With r2SCAN+rVV10, we obtain for Fm-3m TiN(100) on Pm-3m BaZrO3(100) a smallest cross-interface atomic separation of 2.16 Å. With r2SCAN+rVV10, we obtain for Fm-3m Co2MnGe(110) on Pm-3m SrTiO3(110) a smallest cross-interface atomic separation of 1.86 Å and an interface dipole (ID) of 0.668 eV.